Formula & Case & Functional & Remark & Δ[φ(vacuum above) − φ(vacuum below)] [V] \\
\hline
single WS$_2$ sheet placed on a single polar sheet of CuInP$_2$Se$_6$ & 2×2 on 1×1 cells, the polar layer strained to fit, as the polar layer's dipole switches from away from WS2 to toward it & HSE06-D3(BJ) on r2SCAN+rVV10 geometries & not checked against measurements & 0.751 \\